Computed values

K2LiYF6 (Fm-3m) was studied in HSE, where its heat of formation equals -3.46 eV/atom.